First-principles data

1. amorphous SiO2 with 4.1×10¹⁴ OH/cm², bis(ethylcyclopentadienyl)ruthenium adsorbed on a full inhibitor layer of methanesulfonic acid (bound by MeSO3H + OH* → CH3SO3* + H2O; 3.4 per nm²), at a gas pressure of 10 Pa, in a 1.45 nm² simulation cell: transition-state theory on rev-vdW-DF2//r2SCAN+rVV10 (remark: not checked against measurements; one patch of a glass that a learned potential made; the slab has a lower form; with estimated vibrations) log10 of the equilibrium fractional coverage of the molecular (non-dissociated) precursor state at 250 °C, ignoring its reactions -8.6
2. a-Si3N4 with an areal density of 4.3 per nm² for NH2 and 4.3 per nm² for NH, bis(ethylcyclopentadienyl)ruthenium adsorbed on a full inhibitor layer of butylamine (bound by BuNH2 → C4H11N*; 1.7 per nm²), at a gas pressure of 10 Pa, in a 1.16 nm² simulation cell: transition-state theory on optB88-vdW//r2SCAN+rVV10 (remark: not checked against measurements; one patch of a glass that a learned potential made; the reference layer relaxed to a lower form; the slab has a lower form; with estimated vibrations) log10 of the equilibrium fractional coverage of the molecular (non-dissociated) precursor state at 250 °C, ignoring its reactions -2.0
3. bare W(110), bis(cyclopentadienyl)dimethylhafnium adsorbed on a full inhibitor layer of trimethoxy(propyl)silane (bound by Si(nPr)(OMe)3 → SiC5H13O2* + CH2O* + ½ H2; 2.0 per nm²), less one molecule per cell,, 1.48 nm² cell, gas at 10 Pa: transition-state theory on r2SCAN+rVV10 (remark: not checked against measurements; the reference layer relaxed to a lower form; with estimated vibrations) log10 of the equilibrium fractional coverage of the molecular (non-dissociated) precursor state at 250 °C, ignoring its reactions 0.0
4. amorphous Al2O3 with 7.2×10¹⁴ OH/cm², dicarbonyl(methylcyclopentadienyl)(nitrosyl)molybdenum adsorbed on a full inhibitor layer of acetylacetone (enol) (bound by Hacac + OH* → C5H7O2* + H2O; 3.6 per nm²), at a gas pressure of 10 Pa, in a 1.11 nm² simulation cell: transition-state theory on optB88-vdW//r2SCAN+rVV10 (remark: not checked against measurements; one patch of a glass that a learned potential made; the slab has a lower form; with estimated vibrations) log10 of the equilibrium fractional coverage of the molecular (non-dissociated) precursor state at 250 °C, ignoring its reactions -7.3
5. clean (0001) facet of Ru, (cyclopentadienyl)trimethoxohafnium adsorbed on a full inhibitor layer of butanethiol (bound by BuSH → C4H9S* + ½ H2; 5.7 per nm²), at a gas pressure of 10 Pa, in a 1.57 nm² simulation cell: transition-state theory on rev-vdW-DF2//r2SCAN+rVV10 (remark: not checked against measurements; with estimated vibrations) log10 of the equilibrium fractional coverage of the molecular (non-dissociated) precursor state at 250 °C, ignoring its reactions -11.0